First-principles data

Crystal  System  Functional  Remark  Result
full-Heusler LiIrGa$_2$  -  DFT (r2SCAN)  not checked against measurements  ρ₀λ product (constant mean free path approximation) 8.28 ×10⁻¹⁶ Ω m²
Pd cluster with 5 atoms on Ru(0001)  lowest-energy structure found, unreacted with the surface  r2SCAN+rVV10  this method missed its lab check; a larger cell may hold a lower, longer shape  reaction energy for cluster(N) → cluster(N−1) + isolated adatom, all adsorbed 0.53 eV